DFT results

At the GLLB-SC level, TiSiC₂ (space group No. 156) shows a me* of 0.82 m0.

At the PBE level, Li₂AgF₃ (space group No. 12) shows a me* of 0.70 m0.